First-principles data

Formula; Space group; Case; Theory; Remark; ω_max(Γ) [cm^-1]
ScGe2; Cmcm; +2.4% uniaxial strain along [001]; PET-OMAD-S (machine-learned potential); without LO-TO splitting; 262
cubic VRhGe; F4̄3m, cubic; -; GGA-PBEsol; without LO-TO splitting; 260
tetragonal In₄AlSb₅; I4̄m2, tetragonal; -; PET-OMAD-S (machine-learned potential); without LO-TO splitting; 303
trigonal CsPbO₆I; P312, trigonal; same cell size and shape as CsGeO₆I; r²SCAN; without LO-TO splitting; 725
tetragonal BaScSiF; P4/nmm, tetragonal; ε_biax = +1.5% in the (100) plane; HISS; without LO-TO splitting; 325
orthorhombic Ba₄SeTe₃; Pmmm, orthorhombic; ε_biax = -0.8% in the (001) plane; r²SCAN; without LO-TO splitting; 122
cubic TaCuCo₄; F4̄3m, cubic; -; EAM (force field); without LO-TO splitting; 457
Au2HgSiS3Se; Cm; -; SevenNet-0 (machine-learned potential); "doubtful: it relaxed to a cell whose proportions differ from the given one's by over 8%; without LO-TO splitting"; 473
trigonal MgZn₃Se₂Te₂; P3m1, trigonal; ε_biax = -2.4% in the (0001) plane; SevenNet-0 (machine-learned potential); without LO-TO splitting; 290
MgAuCuGa; F-43m; -; rVV10+SOC; without LO-TO splitting; 237
cubic MgCuIn; F4̄3m, cubic; -; GGA-PBEsol; without LO-TO splitting; 225
Rb4HCl2Br; P2/m; +1% uniaxial strain along [100]; GGA-PBEsol; without LO-TO splitting; 435
tetragonal YOsGe₃; I4mm, tetragonal; -; GGA-PBEsol; without LO-TO splitting; 293
trigonal La₃In₂Ga; P3̄m1, trigonal; uniaxially strained by +0.75% along [112̄0]; GGA-PBEsol; without LO-TO splitting; 145
CsRbCdSnCl6; R3; -; r²SCAN; without LO-TO splitting; 265
monoclinic Pt₂AgAu; P2/m, monoclinic; -; HSE; without LO-TO splitting; 198
cubic Co₂FeAl; Fm3̄m, cubic; uniaxially strained by -3.6% along [001]; EAM (force field); without LO-TO splitting; 343
triclinic MgZn₂In₂Se₆; P1, triclinic; ε_biax = -1% in the (100) plane; HSE; without LO-TO splitting; 315
ScYS3; R3c; -; PET-OMat-S (machine-learned potential); without LO-TO splitting; 330
rhombohedral Ti₂IrN; R3̄m, rhombohedral; -; GGA-PBEsol; without LO-TO splitting; 621
orthorhombic In₃GaNAs₃; Amm2, orthorhombic; -; r²SCAN; without LO-TO splitting; 446
BaSnF6; Fm-3m; +0.8% biaxial strain in the (001) plane; HSE; without LO-TO splitting; 597
tetragonal TaRh₂Al₃; P4/mmm, tetragonal; -; PET-MAD-S 1.6 (machine-learned potential); without LO-TO splitting; 387
rhombohedral LuCuO₂; R3̄m, rhombohedral; -; r²SCAN; without LO-TO splitting; 691
cubic Hf₂RuRh; Fm3̄m, cubic; -; PET-OMAD-S (machine-learned potential); without LO-TO splitting; 157
rhombohedral NaCdTeI; R3m, rhombohedral; -; PET-OMAD-S (machine-learned potential); without LO-TO splitting; 144
monoclinic MoZr₂Se₃Te₃; Cm, monoclinic; -; r2SCAN+rVV10; "not the ground state; without LO-TO splitting"; 241
monoclinic Al₆AsP₂Sb₃; C2/m, monoclinic; -; GGA-PBEsol; without LO-TO splitting; 307
CdSe; R-3m; -; DFT-LDA; without LO-TO splitting; 203
tetragonal SnGeN₂; I4̄2d, tetragonal; -; GGA-PBEsol; without LO-TO splitting; 769
LaHCl2; R3m; -; r2SCAN+D3(BJ); without LO-TO splitting; 1090
tetragonal Nb₂Ru; I4/mcm, tetragonal; -; MACE-MPA-0 (machine-learned potential); without LO-TO splitting; 219